DFT results

HSE06+BSE gives C8H10P2 (space group P21/c) (at 4 GPa) a lowest direct exciton binding energy of 1.345 eV, an optical gap (lowest bright exciton) of 3.024 eV and a BSE refractive index at 589 nm of 2.155. r2SCAN+rVV10 predicts that carbon dioxide (CO₂) (space group R-3c) has an E_f of -1.4 eV atom⁻¹. rSCAN predicts that BeAg2SiTe3S (space group P1) has an average volume per atom of 26 A^3/atom. DFT (r2SCAN) gives V4Fe7RhSi4 (space group P-43m) (remark: doubtful) an average volume per atom of 11 A^3/atom. DFT (r2SCAN) gives Y2CoPt3Si4 (space group P-4m2) an E_f of -1.1 eV atom⁻¹. hybrid DFT (HSE06) gives NbHf₂CrN₄ (space group I-4m2) a magnetic moment of 0.4 μ_B/atom. AM05 gives Pb₃Sn₂Si₃ (space group Amm2) an average volume per atom of 31 A^3/atom. hybrid DFT (HSE06) gives PdCaO₃ (space group P6₃mc) (remark: doubtful) an electron band mass of 2.89 m₀. hybrid DFT (HSE06) gives InAlGa₆As₇Sb (space group Cm) ([001] axis strained by -1.5%, remaining dimensions unchanged) a calculated E_g (direct) of 1.172 eV. DFT-PBEsol predicts that Au3Cu4In2 (space group C2/m) (remark: without LO-TO splitting) has a highest optical phonon frequency at Γ of 184 cm⁻¹. rev-vdW-DF2 predicts that Ga₂In₄Se₅S (space group P3m1) (P = 8 GPa) has a hole eff. mass (directional harmonic avg.) of 0.292 m₀. GW (G0W0 from PBEsol) predicts that Zn₂Cd₃Se₃Te₂ (space group Cm) ([100] axis strained by -2.25%, remaining dimensions unchanged) has a calculated energy band gap of 1.3 eV. PBE0-1/3 predicts that Ir8Te5S7 (space group P1) (+2.4% biaxial strain in the (001) plane) has a calculated E_g (direct) of 1.632 eV and a median photon energy hν for optical transitions of 4.285 eV. DFT-PBEsol predicts that GaZn₂LiO₄ (space group I-42m) has a lowest Γ-point phonon frequency excluding acoustic modes (imaginary reported as negative) of 149.0 cm⁻¹, a ⟨ε_∞⟩ of 3.999 and a n_∞ (orientational average) of 2.000. DFT (LDA) predicts that tin ditelluride (SnTe₂) (space group P-3m1) (remark: without LO-TO splitting) has a highest optical phonon frequency at Γ of 147 cm⁻¹. HSE12 gives Ag₈Ge (space group I4/mmm) (same cell size and shape as Pd₈Ge) an electronic density of states near the Fermi level (within about 0.2 eV) of 0.174 states/eV per atom.